orthorhombic BaTi$_{4}$O$_{9}$ (Pmmn, No. 59), O-site F, Wyckoff position 4e (0.25, 0.6, 0.94), at the chemical potential limit most favorable to the defect; r2SCAN with HSE06 band edges (remark: further charges may be stable); E$_{form}$ (E$_{F}$ at midgap) -1.12 eV
monoclinic BiSb$_{3}$Te$_{6}$ (Cm, No. 8), Sb self-interstitial, defect formation energy minimized over growth conditions; r2SCAN+rVV10 with HSE06 band edges (remark: further charges may be stable); E$_{form}$ (E$_{F}$ at midgap) 1.83 eV
monoclinic ordered ZnTe$_{0.5}$Se$_{0.5}$ (Cm, No. 8), Se-site F, lattice site 2a (0.18 0 0.05), growth environment most favourable for its incorporation; r2SCAN+rVV10 with HSE06 band edges; E$_{form}$ (E$_{F}$ at midgap) 1.48 eV
monoclinic Zn$_{2}$Ge$_{2}$AsP$_{3}$ (C2, No. 5), H interstitial, defect formation energy minimized over growth conditions; r2SCAN with HSE06 band edges; E$_{form}$ (E$_{F}$ at midgap) 1.84 eV
monoclinic Mg$_{2}$Si$_{2}$As$_{3}$P (C2, No. 5), H interstitial, defect formation energy minimized over growth conditions; r2SCAN with HSE06 band edges; E$_{form}$ (E$_{F}$ at midgap) 1.51 eV
Ruddlesden-Popper SrLa$_{2}$Al$_{2}$O$_{7}$ (I4/mmm, No. 139), La-site Tb, defect formation energy minimized over growth conditions; r2SCAN with HSE06 band edges; E$_{form}$ (E$_{F}$ at midgap) 0.10 eV
orthorhombic Ca$_{2}$VO$_{4}$Cl (Pbcm, No. 57), O-on-Cl antisite, defect formation energy minimized over growth conditions; r2SCAN with HSE06 band edges; E$_{form}$ (E$_{F}$ at midgap) 1.66 eV
orthorhombic Sr$_{2}$Sn (Pnma, No. 62), Sr-site vanadium, Wyckoff position 4c at (0.15, 0.25, 0.57), growth conditions giving the defect its lowest formation energy; r2SCAN with HSE06 band edges; E$_{form}$ (E$_{F}$ at midgap) 1.65 eV
orthorhombic RuGa$_{2}$ (Fddd, No. 70), Ga-site Ge, defect formation energy minimized over growth conditions; r2SCAN with HSE06 band edges; E$_{form}$ (E$_{F}$ at midgap) 0.49 eV
CoBO3 (R-3c), interstitial H, in equilibrium with the phases into which the crystal would decompose; r2SCAN with HSE06 band edges; E$_{form}$ (E$_{F}$ at midgap) 1.47 eV
C9H10N4S2 (P-1), Si on N's site, site 2i at 0.28 0.49 0.97, in equilibrium with the phases into which the crystal would decompose; r2SCAN+rVV10 with HSE06 band edges; E$_{form}$ (E$_{F}$ at midgap) 5.75 eV
Ba2TiS4 (P21/m), interstitial H, in the growth that favours it most; r2SCAN+rVV10 with HSE06 band edges; E$_{form}$ (E$_{F}$ at midgap) 1.43 eV
trigonal MoSeS (P$\bar{3}$m1, No. 164), Se-on-Mo antisite, defect formation energy minimized over growth conditions; r2SCAN+rVV10 with HSE06 band edges (remark: further charges may be stable); E$_{form}$ (E$_{F}$ at midgap) 3.56 eV
orthorhombic ZrGeTe$_{4}$ (Cmc2$_{1}$, No. 36), Te-site Br, lattice site 4a (0 0.22 0.42), growth environment most favourable for its incorporation; r2SCAN+rVV10 with HSE06 band edges; E$_{form}$ (E$_{F}$ at midgap) 0.67 eV
chalcopyrite MgSnP$_{2}$, Sn-site vacancy, defect formation energy minimized over growth conditions; r2SCAN with HSE06 band edges (remark: further charges may be stable); E$_{form}$ (E$_{F}$ at midgap) 2.20 eV
zinc blende BeTe, Te-site I, defect formation energy minimized over growth conditions; r2SCAN with HSE06 band edges (remark: further charges may be stable); E$_{form}$ (E$_{F}$ at midgap) 1.37 eV
In3AlP4 (P-43m), Mg on Al's site, in the growth that favours it most; r2SCAN with HSE06 band edges; E$_{form}$ (E$_{F}$ at midgap) 0.31 eV
rhombohedral CdIn$_{4}$As$_{4}$S (R3m, No. 160), Cd-site Li, defect formation energy minimized over growth conditions; r2SCAN+rVV10 with HSE06 band edges; E$_{form}$ (E$_{F}$ at midgap) 0.62 eV
α-Mg$_{3}$Bi$_{2}$, Mg-site Sc, lattice site 1a (0 0 0), growth environment most favourable for its incorporation; r2SCAN+rVV10 with HSE06 band edges (remark: further charges may be stable); E$_{form}$ (E$_{F}$ at midgap) 0.10 eV
orthorhombic GeAsSe (Pnna, No. 52), Ge-site vacancy, Wyckoff position 4c at (0.25, 0, 0.23), growth conditions giving the defect its lowest formation energy; r2SCAN+rVV10 with HSE06 band edges (remark: further charges may be stable); E$_{form}$ (E$_{F}$ at midgap) 1.87 eV
rhombohedral ZnAlPSe (R3m, No. 160), Al-site vacancy, defect formation energy minimized over growth conditions; r2SCAN with HSE06 band edges (remark: further charges may be stable); E$_{form}$ (E$_{F}$ at midgap) 3.37 eV
orthorhombic Mg$_{2}$SiSe$_{4}$ (Pnma, No. 62), Se-site F, Wyckoff position 4c at (0.41, 0.25, 0.26), growth conditions giving the defect its lowest formation energy; r2SCAN with HSE06 band edges; E$_{form}$ (E$_{F}$ at midgap) 1.41 eV
tetragonal CuBO$_{2}$ (I$\bar{4}$2d, No. 122), Cu-site Ni, defect formation energy minimized over growth conditions; r2SCAN with HSE06 band edges; E$_{form}$ (E$_{F}$ at midgap) 0.78 eV
Y4Al2O9 (P21/c), Y on Al's site, site 4e at 0.35 0.68 0.89, in the growth that favours it most; r2SCAN with HSE06 band edges; E$_{form}$ (E$_{F}$ at midgap) 1.73 eV
monoclinic Sr$_{2}$Bi$_{2}$O$_{2}$Se$_{3}$ (C2/m, No. 12), Sr-site La, defect formation energy minimized over growth conditions; r2SCAN with HSE06 band edges; E$_{form}$ (E$_{F}$ at midgap) 0.24 eV
cubic BiRhS (P2$_{1}$3, No. 198), S-site Cl, defect formation energy minimized over growth conditions; r2SCAN with HSE06 band edges (remark: further charges may be stable); E$_{form}$ (E$_{F}$ at midgap) 0.62 eV
trigonal Mg$_{4}$Sb$_{2}$O$_{9}$ (P$\bar{3}$c1, No. 165), O-site vacancy, Wyckoff position 6f (0.29, 0, 0.25), growth conditions most favorable for the defect; r2SCAN with HSE06 band edges; E$_{form}$ (E$_{F}$ at midgap) 1.98 eV
Cd2SnGeP4 (I-4), P vacancy, in the growth that favours it most; r2SCAN with HSE06 band edges; E$_{form}$ (E$_{F}$ at midgap) 1.51 eV
21R-SiC (R3m), interstitial H, in the growth that favours it most; r2SCAN with HSE06 band edges; E$_{form}$ (E$_{F}$ at midgap) 2.68 eV
YSi3N5 (P212121), Ho on Y's site, in the growth that favours it most; r2SCAN with HSE06 band edges (remark: further charges may be stable); E$_{form}$ (E$_{F}$ at midgap) 0.13 eV
orthorhombic CuInHfS$_{4}$ (Imma, No. 74), In-site Mg, defect formation energy minimized over growth conditions; r2SCAN with HSE06 band edges; E$_{form}$ (E$_{F}$ at midgap) 0.14 eV
monoclinic In$_{2}$Se$_{3}$ (Cc, No. 9), Se-site N, lattice site 4a (0.14 0.27 0.9), growth environment most favourable for its incorporation; r2SCAN+rVV10 with HSE06 band edges (remark: further charges may be stable); E$_{form}$ (E$_{F}$ at midgap) 2.76 eV